With r2SCAN, we obtain for HfTa₅Si₄ (P4/m) an E_form of -0.6 eV/atom.
With r2SCAN, we obtain for ordered Mg₀.₄Zn₀.₄Cd₀.₂Se₀.₈Te₀.₂ (Cm) (ordered Cm structure with 50% unlike-atom pairs) an E_form of -1.0 eV/atom.
Calculations on Zr₃Br₂Cl₄ (P3m1) with SevenNet-0+D3(BJ) (machine-learned potential) yield an E_form of -1.7 eV/atom.
Calculations on MnGeSe₄ (C2/m) (FM ordering) with LDA (remark: doubtful: it includes the strain energy of another functional's geometry) yield an E_form of -0.2 eV/atom.
With PBEsol, we obtain for NbRh₂Al (Fm-3m) an E_form of -0.6 eV/atom.
With MACE-MPA-0 (machine-learned potential), we obtain for Fe₅Co₄Mn (P4/mmm) an E_form of 0.0 eV/atom.
Calculations on ZrVSnSe6 (P3m1) with MACE-MPA-0 (machine-learned potential) (remark: doubtful: it includes the strain energy of another functional's geometry) yield an E_form of -0.7 eV/atom.
Calculations on YScTl₂Se₄ (P2/m) with r2SCAN yield an E_form of -1.5 eV/atom.
Calculations on IrCu7 (P-6m2) with r2SCAN yield an E_form of 0.3 eV/atom.
With RPA@r2SCAN, we obtain for BF2 (P21/c) an E_form of -2.5 eV/atom.
With r2SCAN, we obtain for Zn₂HfSiO₆ (R3) an E_form of -2.6 eV/atom.
With AM05, we obtain for WHfO4 (P213) (remark: doubtful: it includes the strain energy of another functional's geometry) an E_form of -2.2 eV/atom.
Calculations on Zr₅Cu₃ (P4/mmm) with r2SCAN yield an E_form of -0.1 eV/atom.
With rVV10, we obtain for ordered Ge₀.₅SiSn₀.₅C (I-4m2) (remark: doubtful: it includes the strain energy of another functional's geometry) an E_form of 0.5 eV/atom.
With PET-OMat-S (machine-learned potential), we obtain for Mg₂Zn₅S₅Se₂ (R3m) an E_form of -0.9 eV/atom.
Calculations on AlGeTaO₆ (P4₂nm) with OFR2 yield an E_form of -2.5 eV/atom.
With optB88-vdW, we obtain for Sc2InGa2N5 (P-1) (remark: doubtful: it includes the strain energy of another functional's geometry) an E_form of -1.0 eV/atom.
With MACE-MPA-0 (machine-learned potential), we obtain for Al₂V₃Mo₂ (R-3m) an E_form of -0.1 eV/atom.
With PBEsol, we obtain for ordered In₀.₄Ga₀.₆As₀.₈Sb₀.₂ (R3m) an E_form of -0.2 eV/atom.
With r2SCAN, we obtain for LaFe₂C₂ (I4/mmm) an E_form of -0.1 eV/atom.
Calculations on Mg₄Zn₂S₃Te₃ (P3m1) with LDA (remark: doubtful: it includes the strain energy of another functional's geometry) yield an E_form of -1.0 eV/atom.
Calculations on Co₈NiIr (P3m1) with PET-OMat-S (machine-learned potential) yield an E_form of 0.0 eV/atom.
With r2SCAN+rVV10, we obtain for TaNb₂Si₆ (I2₁2₁2₁) (ordered I212121 structure with 33% unlike-atom pairs) an E_form of -0.5 eV/atom.
Calculations on ordered In₂BiSe₀.₅S₀.₅ (I-4m2) with HSE06 yield an E_form of -0.2 eV/atom.